Simulation summary

- KNa₂VSe₄ (100) in I4̄2m, slab thickness = 11.2 Å: r2SCAN surface energy 0.23 J/m2
- Au₈In (100) in C2/m, slab thickness = 17.2 Å: HSE06 calculated band gap 0.00 eV